DFT results

DFT-PBEsol run on Mo adatom on Ru(10-10) finished: d_min(adatom–Ru) at the lowest-energy adsorption site = 2.43 Å, adatom height at the lowest-energy site, relative to the outermost atom of the clean surface = 1.37 Å, Bader charge at the lowest-energy site = 0.49 e, adatom spin moment magnitude (Hirshfeld) at the preferred adsorption site = 0.00 μB